{"formula": "Mg3MnO4", "sg": "Pmmm", "xc": "HSE06", "maximum local spin moment [μ_B]": 4.354}
{"formula": "Dy2O3", "sg": "P-3m1", "case": "on the lattice of Pm2O3", "xc": "HSE06", "maximum local spin moment [μ_B]": 4.916}
{"formula": "CoMnF6", "sg": "R-3", "xc": "PBEsol", "maximum local spin moment [μ_B]": 2.883}
{"formula": "MnIn2S2Se2", "sg": "C2", "case": "spins up-up-down", "xc": "r2SCAN", "maximum local spin moment [μ_B]": 4.269, "energy relative to the solution from a ferromagnetic initial guess [meV per Mn atom]": -4.265}